compound, symmetry, case, theory, remark, result
Al3Ti, I4/mmm, "freestanding (112) thin film (t = 0.23 nm), D022 structure, 1 atomic layer, 300 K, current along [1-10]", RPBE on rescaled r²SCAN geometries, not checked against measurements, ballistic conductance per width (Fermi level shifted by -0.2 eV) 3.13 G₀/nm; ballistic conductance per width (Fermi level shifted by -0.1 eV) 2.66 G₀/nm; ballistic conductance per width (Fermi level shifted by +0.1 eV) 2.80 G₀/nm; ballistic conductance per width (Fermi level shifted by +0.2 eV) 2.96 G₀/nm
MoSi2, I4/mmm, "freestanding (001) thin film (t = 1.17 nm), 9 atomic layers thick, terminated on each side by Si 1.29 Å above the next Mo plane before relaxation, ordered top-side F adsorption at 9.7×10¹⁴ atoms/cm², [110] transport at 300 K", RPBE on rescaled r²SCAN geometries, not checked against measurements, ballistic conductance per width 5.35 G₀/nm; ballistic conductance per cross-sectional area 0.350 ×10¹⁵ S/m²; ratio to the bulk's ballistic conductance per area 3.02; ratio to the bulk's conductivity (at the same constant relaxation time) 2.31; ratio to the clean film's ballistic conductance (along the same crystal direction) 1.42
Cu, Fm-3m, "freestanding (110) thin film (t = 0.76 nm), 6 monolayers, 300 K, transport along [001]", RPBE on rescaled r²SCAN geometries, not checked against measurements, ballistic conductance per width (Fermi level shifted by -0.2 eV) 9.47 G₀/nm; ballistic conductance per width (Fermi level shifted by -0.1 eV) 9.40 G₀/nm; ballistic conductance per width (Fermi level shifted by +0.1 eV) 10.2 G₀/nm; ballistic conductance per width (Fermi level shifted by +0.2 eV) 10.2 G₀/nm
NiAl, Pm-3m, "freestanding (100) thin film (t = 1.29 nm), 9 atomic layers, Al-terminated on both sides, ordered N adlayer of 6.1 atoms/nm² on the top surface, T = 300 K, transport along [011]", r2SCAN, not checked against measurements, ballistic conductance per width 14.5 G₀/nm; ballistic conductance per cross-sectional area 0.874 ×10¹⁵ S/m²; ratio to the bulk's ballistic conductance per area 0.850; ratio to the bulk's conductivity (at the same constant relaxation time) 0.728; ratio to the clean film's ballistic conductance (along the same crystal direction) 0.924
Ir, Fm-3m, "freestanding (111) thin film (t = 1.11 nm), 5 monolayers, 300 K, transport along [10-1]", PBEsol on rescaled r²SCAN geometries, not checked against measurements, ballistic conductance per width (Fermi level shifted by -0.2 eV) 27.2 G₀/nm; ballistic conductance per width (Fermi level shifted by -0.1 eV) 27.9 G₀/nm; ballistic conductance per width (Fermi level shifted by +0.1 eV) 25.9 G₀/nm; ballistic conductance per width (Fermi level shifted by +0.2 eV) 24.2 G₀/nm
Co, P63/mmc, "free-standing 1.06 nm thick (10-10) film, 10 atomic layers, both faces Co-terminated and cut 0.71 Å above the next layer, 300 K, current along [0001]", r²SCAN on rescaled PBEsol geometries, not checked against measurements, ballistic conductance per width (Fermi level shifted by -0.2 eV) 13.7 G₀/nm; ballistic conductance per width (Fermi level shifted by -0.1 eV) 13.1 G₀/nm; ballistic conductance per width (Fermi level shifted by +0.1 eV) 14.4 G₀/nm; ballistic conductance per width (Fermi level shifted by +0.2 eV) 15.6 G₀/nm
Rh, Fm-3m, "freestanding (110) thin film (t = 1.75 nm), 13 monolayers, 300 K, transport along [1-10]", r2SCAN, "not checked against measurements; magnetic here, unlike the bulk, perhaps spuriously; functionals differ widely on its moments", ballistic conductance per width (Fermi level shifted by -0.2 eV) 36.8 G₀/nm; ballistic conductance per width (Fermi level shifted by -0.1 eV) 36.2 G₀/nm; ballistic conductance per width (Fermi level shifted by +0.1 eV) 34.9 G₀/nm; ballistic conductance per width (Fermi level shifted by +0.2 eV) 34.5 G₀/nm
CoSi2, Fm-3m, "freestanding (111) thin film (t = 1.84 nm), 18 atomic layers thick, terminated on each side by Si 0.77 Å above the next Co plane before relaxation, ordered top-side H adsorption at 8.2×10¹⁴ atoms/cm², [1-21] transport at 300 K", r2SCAN, not checked against measurements, ballistic conductance per width 16.5 G₀/nm; ballistic conductance per cross-sectional area 0.695 ×10¹⁵ S/m²; ratio to the bulk's ballistic conductance per area 0.856; ratio to the bulk's conductivity (at the same constant relaxation time) 0.689; ratio to the clean film's ballistic conductance (along the same crystal direction) 0.855
RuAl, Pm-3m, "freestanding (110) thin film (t = 2.95 nm), 14 atomic planes, ordered array of 7.9 O adatoms per nm² on the upper surface, at 300 K, current flow in the [001] direction", PBEsol on rescaled r²SCAN geometries, not checked against measurements; functionals differ widely on its moments, ballistic conductance per width 44.6 G₀/nm; ballistic conductance per cross-sectional area 1.17 ×10¹⁵ S/m²; ratio to the bulk's ballistic conductance per area 0.917; ratio to the bulk's conductivity (at the same constant relaxation time) 0.725; ratio to the clean film's ballistic conductance (along the same crystal direction) 0.978
CoSi, P213, "freestanding (100) thin film (t = 0.44 nm), slab of 8 atomic layers ending in Co/Si on each side, both truncated 0.87 Å above the next Co/Si plane, 300 K, current flow along the in-plane <100> axis of lower conductance", RPBE on rescaled r²SCAN geometries, not checked against measurements; the relaxation wasn't fully converged; functionals differ widely on its moments; a lower magnetic state may have been missed, ballistic conductance per width 1.97 G₀/nm; ballistic conductance per cross-sectional area 0.342 ×10¹⁵ S/m²; ratio to the bulk's ballistic conductance per area 4.54; ratio to the bulk's conductivity (at the same constant relaxation time) 6.22
TiSi2, Cmcm, "freestanding (001) thin film (t = 0.53 nm), 3 monolayers, 300 K, transport along [1-10]", RPBE on rescaled r²SCAN geometries, not checked against measurements, ballistic conductance per width 4.41 G₀/nm; ballistic conductance per cross-sectional area 0.632 ×10¹⁵ S/m²; ratio to the bulk's ballistic conductance per area 2.66; ratio to the bulk's conductivity (at the same constant relaxation time) 4.36
Mo, Im-3m, "freestanding (110) thin film (t = 0.67 nm), 3 atomic planes, ordered array of 7.1 H adatoms per nm² on the upper surface, at 300 K, current flow in the [1-1-1] direction", PBEsol on rescaled r²SCAN geometries, not checked against measurements, ballistic conductance per width 11.7 G₀/nm; ballistic conductance per cross-sectional area 1.36 ×10¹⁵ S/m²; ratio to the bulk's ballistic conductance per area 1.05; ratio to the bulk's conductivity (at the same constant relaxation time) 0.690; ratio to the clean film's ballistic conductance (along the same crystal direction) 0.827
TaAs, I41md, "freestanding (001) thin film (t = 1.76 nm), 12 atomic layers thick, inequivalent surfaces, Ta termination on top, T = 300 K, current ∥ the more conductive in-plane ⟨100⟩ axis", PBEsol on rescaled r²SCAN geometries, not checked against measurements, ballistic conductance per width (Fermi level shifted by -0.2 eV) 9.72 G₀/nm; ballistic conductance per width (Fermi level shifted by -0.1 eV) 9.81 G₀/nm; ballistic conductance per width (Fermi level shifted by +0.1 eV) 6.53 G₀/nm; ballistic conductance per width (Fermi level shifted by +0.2 eV) 5.60 G₀/nm
Ag, Fm-3m, "freestanding (111) thin film (t = 0.47 nm), 2 monolayers, 300 K, transport along [1-21]", RPBE on rescaled r²SCAN geometries, not checked against measurements, ballistic conductance per width (Fermi level shifted by -0.2 eV) 5.28 G₀/nm; ballistic conductance per width (Fermi level shifted by -0.1 eV) 5.46 G₀/nm; ballistic conductance per width (Fermi level shifted by +0.1 eV) 5.64 G₀/nm; ballistic conductance per width (Fermi level shifted by +0.2 eV) 5.57 G₀/nm
MoP, P-6m2, "freestanding (0001) thin film (t = 1.11 nm), 7 atomic layers, Mo-terminated on both sides, ordered O adlayer of 5.5 atoms/nm² on the top surface, T = 300 K, transport along [11-20]", r2SCAN, not checked against measurements, ballistic conductance per width 6.89 G₀/nm; ballistic conductance per cross-sectional area 0.480 ×10¹⁵ S/m²; ratio to the bulk's ballistic conductance per area 0.800; ratio to the bulk's conductivity (at the same constant relaxation time) 0.348; ratio to the clean film's ballistic conductance (along the same crystal direction) 0.850
CuAl2, I4/mcm, "freestanding (101) thin film (t = 1.12 nm), [1-1-1] transport at 300 K, 18 atomic layers, two Al-terminated surfaces with an as-cut outer Al–Cu interlayer distance of 0.34 Å", RPBE on rescaled r²SCAN geometries, not checked against measurements; partly reconstructed from the ideal cut, ballistic conductance per width 7.90 G₀/nm; ballistic conductance per cross-sectional area 0.534 ×10¹⁵ S/m²; ratio to the bulk's ballistic conductance per area 0.550; ratio to the bulk's conductivity (at the same constant relaxation time) 0.366
Al3Sc, Pm-3m, "freestanding (100) thin film (t = 3.06 nm), 15 atomic planes, both outermost planes Al, [011] transport at 300 K", PBEsol on rescaled r²SCAN geometries, not checked against measurements, ballistic conductance per width 20.6 G₀/nm; ballistic conductance per cross-sectional area 0.521 ×10¹⁵ S/m²; ratio to the bulk's ballistic conductance per area 0.905; ratio to the bulk's conductivity (at the same constant relaxation time) 0.855
Ta, Im-3m, "free-standing 0.67 nm thick (111) film, 7 atomic layers, 300 K, current along [10-1]", RPBE on rescaled r²SCAN geometries, not checked against measurements; functionals differ widely on its moments, ballistic conductance per width (Fermi level shifted by -0.2 eV) 5.96 G₀/nm; ballistic conductance per width (Fermi level shifted by -0.1 eV) 6.45 G₀/nm; ballistic conductance per width (Fermi level shifted by +0.1 eV) 6.46 G₀/nm; ballistic conductance per width (Fermi level shifted by +0.2 eV) 4.97 G₀/nm
W, Im-3m, "freestanding (110) thin film (t = 0.67 nm), 3 monolayers, 300 K, transport along [1-1-1]", PBEsol on rescaled r²SCAN geometries, not checked against measurements, ballistic conductance per width 12.9 G₀/nm; ballistic conductance per cross-sectional area 1.49 ×10¹⁵ S/m²; ratio to the bulk's ballistic conductance per area 1.56; ratio to the bulk's conductivity (at the same constant relaxation time) 1.17
Pt, Fm-3m, "freestanding (110) thin film (t = 3.05 nm), 22 monolayers, 300 K, transport along [1-10]", RPBE on rescaled PBEsol geometries, not checked against measurements, ballistic conductance per width 73.2 G₀/nm; ballistic conductance per cross-sectional area 1.83 ×10¹⁵ S/m²; ratio to the bulk's ballistic conductance per area 0.909; ratio to the bulk's conductivity (at the same constant relaxation time) 0.752
CoAl, Pm-3m, "free-standing 4.99 nm thick (110) film, 25 atomic layers, 300 K, current along [001]", RPBE on rescaled PBEsol geometries, not checked against measurements, ballistic conductance per width 31.3 G₀/nm; ballistic conductance per cross-sectional area 0.477 ×10¹⁵ S/m²; ratio to the bulk's ballistic conductance per area 1.02; ratio to the bulk's conductivity (at the same constant relaxation time) 0.864
ZrN, Fm-3m, "free-standing 0.49 nm thick (110) film, 3 atomic layers, 300 K, current along [001]", r2SCAN, "not checked against measurements; magnetic here, unlike the bulk, perhaps spuriously", ballistic conductance per width (Fermi level shifted by -0.2 eV) 2.42 G₀/nm; ballistic conductance per width (Fermi level shifted by -0.1 eV) 2.67 G₀/nm; ballistic conductance per width (Fermi level shifted by +0.1 eV) 3.24 G₀/nm; ballistic conductance per width (Fermi level shifted by +0.2 eV) 3.66 G₀/nm
Ru, P63/mmc, "free-standing 0.7 nm thick (10-10) film, 6 atomic layers, both faces Ru-terminated and cut 0.78 Å above the next layer, with 8.7 H atoms/nm² adsorbed in an ordered layer on the top face, 300 K, current along [1-210]", PBEsol on rescaled r²SCAN geometries, not checked against measurements; functionals differ widely on its moments, ballistic conductance per width (Fermi level shifted by -0.2 eV) 14.7 G₀/nm; ballistic conductance per width (Fermi level shifted by -0.1 eV) 14.9 G₀/nm; ballistic conductance per width (Fermi level shifted by +0.1 eV) 12.8 G₀/nm; ballistic conductance per width (Fermi level shifted by +0.2 eV) 13.3 G₀/nm
NiSi2, Fm-3m, "freestanding (100) thin film (t = 1.26 nm), 9 atomic planes, both outermost planes Si, [011] transport at 300 K", r2SCAN, not checked against measurements, ballistic conductance per width 11.7 G₀/nm; ballistic conductance per cross-sectional area 0.723 ×10¹⁵ S/m²; ratio to the bulk's ballistic conductance per area 1.31; ratio to the bulk's conductivity (at the same constant relaxation time) 1.45
PtAl, P213, "freestanding (111) thin film (t = 1.69 nm), 24 atomic layers thick, inequivalent surfaces, Pt termination on top, cleaved 0.87 Å above the next Al plane, current in the [1-21] direction at 300 K", PBEsol on rescaled r²SCAN geometries, not checked against measurements, ballistic conductance per width 4.22 G₀/nm; ballistic conductance per cross-sectional area 0.194 ×10¹⁵ S/m²; ratio to the bulk's ballistic conductance per area 0.937; ratio to the bulk's conductivity (at the same constant relaxation time) 0.486
WC, P-6m2, "freestanding (10-10) thin film (t = 1.26 nm), 10 atomic layers thick, inequivalent surfaces, C termination on top, current in the [0001] direction at 300 K", PBEsol on rescaled r²SCAN geometries, not checked against measurements; functionals differ widely on its moments, ballistic conductance per width (Fermi level shifted by -0.2 eV) 10.4 G₀/nm; ballistic conductance per width (Fermi level shifted by -0.1 eV) 10.7 G₀/nm; ballistic conductance per width (Fermi level shifted by +0.1 eV) 11.1 G₀/nm; ballistic conductance per width (Fermi level shifted by +0.2 eV) 10.4 G₀/nm
Nb, Im-3m, "freestanding (111) thin film (t = 2.97 nm), 31 monolayers, 300 K, transport along [1-21]", RPBE on rescaled r²SCAN geometries, not checked against measurements; a slightly lower magnetic state may exist, ballistic conductance per width 27.6 G₀/nm; ballistic conductance per cross-sectional area 0.714 ×10¹⁵ S/m²; ratio to the bulk's ballistic conductance per area 0.387; ratio to the bulk's conductivity (at the same constant relaxation time) 0.172
IrAl, Pm-3m, "freestanding (110) thin film (t = 1.91 nm), 9 monolayers, 300 K, transport along [001]", PBEsol on rescaled r²SCAN geometries, not checked against measurements, ballistic conductance per width (Fermi level shifted by -0.2 eV) 13.6 G₀/nm; ballistic conductance per width (Fermi level shifted by -0.1 eV) 12.7 G₀/nm; ballistic conductance per width (Fermi level shifted by +0.1 eV) 11.6 G₀/nm; ballistic conductance per width (Fermi level shifted by +0.2 eV) 11.1 G₀/nm
Os, P63/mmc, "freestanding (0001) thin film (t = 4.97 nm), 23 monolayers, 300 K, transport along [1-100]", r2SCAN, not checked against measurements, ballistic conductance per width 76.2 G₀/nm; ballistic conductance per cross-sectional area 1.19 ×10¹⁵ S/m²; ratio to the bulk's ballistic conductance per area 1.06; ratio to the bulk's conductivity (at the same constant relaxation time) 0.984